Simulation summary

According to r2SCAN, the (010) surface of B3PAsSb [Cm] (6.8 Å film) has an electron affinity (EA) of 4.75 eV.
According to r2SCAN, a two-dimensional structure of InSbGeTe4 [R3m] (2-layer slab) (remark: doubtful) has an electron affinity (EA) of 5.35 eV.
At the HISS level, the (010) surface of InGaSe3 [Cc] (17.9 Å film) shows an electron affinity (EA) of 4.43 eV.
At the optB88-vdW level, the Y2SSeH2 (11-20) surface [P-3m1] (5.6 Å thin film) shows an electron affinity (EA) of 3.37 eV.